DFT results

Crystal & Symmetry & Case & Functional & Remark & Result \\
\hline
one Mo atom on free-standing monolayer 1T-SnS2 with one S vacancy in the upper face & - & - & RPBE on r2SCAN+rVV10 geometries & not checked against measurements; the highest hop lies on one face, not in the crossing & barrier to pass through the sheet from its deepest site 2.95 eV \\
W & Im-3m & constant hydrostatic P = −2 GPa, tension ∥ [111], other σij relaxed, σ and ε referenced to the state under P alone & r2SCAN meta-GGA & - & transverse strain (along [1-10], at 15% tensile strain) -3.9 %; transverse strain (along [1-10], at 17.5% tensile strain) -4.4 %; transverse strain (along [1-10], at 20% tensile strain) -4.8 %; transverse strain (along [1-10], at 22.5% tensile strain) -5.3 %; transverse strain (along [1-10], at 25% tensile strain) -5.8 %; transverse strain (along [1-10], at 27.5% tensile strain) -6.4 % \\
YPd & Cmcm & r2SCAN-optimized geometry with lattice parameters a < c < b & r2SCAN meta-GGA & - & product ρλ of resistivity and mean free path (constant mean free path, along a) 12.2 ×10⁻¹⁶ Ω m²; product ρλ of resistivity and mean free path (constant mean free path, along b) 22.7 ×10⁻¹⁶ Ω m²; product ρλ of resistivity and mean free path (constant mean free path, along c) 8.70 ×10⁻¹⁶ Ω m²; product ρλ of resistivity and mean free path (constant mean free path, from the conductivity's mean over directions) 12.5 ×10⁻¹⁶ Ω m² \\
the aqueous cleavage of the Si-N bond of Si(NH2)3-NHSiH3 (a cluster model of silicon nitride) by water (helped by H3PO4) & - & 3 further explicit waters, etchant at 1 mol/L, associative path & ωB97M-V/SMD//B3LYP-D4 & this method missed its lab check & electronic energy of the product complex relative to the separated reactants -207.3 kJ/mol \\
O-site N in amorphous Ga-Zn mixed oxide ([Ga]:[Zn] = 1:2) & - & 4-fold O site, pre-defect Zn–O distances 1.90/1.92/1.95/2.04 Å & r2SCAN meta-GGA & a learned potential made the glass; not checked against measurements, and a related check on crystals missed; the RPA puts such levels lower in energy; one site in one model & transition level below conduction band (+1/-1) 1.12 eV \\
reaction Ni(CH2CHCH2)Cp(g) + 15/4 Al(CH3)3(g) → NiAl(s) + 11/4 Al(CH3)2Cp(g) + 27/4 H2(g) & - & - & ωB97M(2) with measured sublimation enthalpies and rev-vdW-DF2's formation energy of the solid & the same calculation in ωB97M-V missed its lab check & reaction enthalpy at 298 K 1.94 eV \\
N2 adsorbed on the Pt (111) facet & - & - & RPBE//rev-vdW-DF2 & the same calculation in rev-vdW-DF2 missed its lab check & adsorption energy (negative if bound) 0.15 eV; formation energy (against NH3(g) and H2(g)) 1.76 eV \\
aqueous acid attack by H3O⁺ on cluster-modeled SiO2 (Si(OSiH3)(OH)F-OSiH3) with hydrolytic Si-O bond rupture & - & explicit solvation by 3 further H2O, 1 mol dm⁻³ etchant, by an associative mechanism & ωB97M-V/SMD//B3LYP-D4 & this method missed its lab check; probably too high, as the hydronium must stay beside the bond & Gibbs energy barrier at 25 °C (largest rise from the reactants or any minimum reached first) 83.0 kJ/mol; log10 of the Eyring rate per bond in s⁻¹ (25 °C, 1 mol/L of etchant) -1.8; log10 of the second-order Eyring rate constant per bond in L mol⁻¹ s⁻¹ (25 °C, dilute limit) -1.8 \\
a-InGaZnO4 at a low density of 5.24 g/cm³ & - & O atom (bonded to 1 In, 1 Ga and 1 Zn; 2.82 Å from the defect) at an O vacancy holding two H (charge +2; as one H on metal and a hydroxyl; the missing O was bonded to 2 Ga and 1 Zn; nearest metals Ga at 1.8 Å, Zn at 2.0 Å, Ga at 2.7 Å, Zn at 3.1 Å and Zn at 3.6 Å) & HSE06 on r2SCAN geometries & such values missed their lab check; a learned potential made the glass & quadrupole coupling C_Q of ¹⁷O 5.84 MHz \\
(2×2)-O/Ru(0001) (0.25 ML, hcp hollow) & - & C atom (in C4F5; bonded to F and C, and to O of the surface) of reacted hexafluorobutadiene (split into F (on Ru) and C4F5 (on O and Ru)), θ = 0.99 nm⁻² & r2SCAN ΔSCF on r2SCAN+rVV10 geometries & not checked against measurements; other products may be lower & core-level C 1s binding-energy shift (relative to C bonded to 2 F and C in gaseous C4F6, after adding the adsorbate-free surface's work function) -3.15 eV; initial-state part of the C 1s shift (relative to C bonded to 2 F and C in gaseous C4F6, after adding the adsorbate-free surface's work function) 0.15 eV; final-state (screening) part of the C 1s shift (relative to C bonded to 2 F and C in gaseous C4F6, after adding the adsorbate-free surface's work function) -3.30 eV \\
an isolated pair of neutral V and Rb atoms & - & lowest electronic state found, head-on collision, by centre-of-mass energy & scalar-relativistic r2SCAN & not checked against measurements & distance of closest approach (at 1000 eV) 0.565 Å; distance of closest approach (at 3000 eV) 0.3898 Å \\
reaction SiN(CH3)2* → N(CH3)2* + Si* on Si/Ti-terminated C54-TiSi2(131) (axes a < b < c) & - & - & harmonic transition-state theory on optB88-vdW//rev-vdW-DF2 & the same calculation in rev-vdW-DF2 missed its lab check on barriers & log10 of the forward rate constant in s⁻¹ (200 °C) 10.4; log10 of the forward rate constant in s⁻¹ (300 °C) 10.9; log10 of the forward rate constant in s⁻¹ (400 °C) 11.3; log10 of the backward rate constant in s⁻¹ (300 °C, per site at unit coverages) 9.5 \\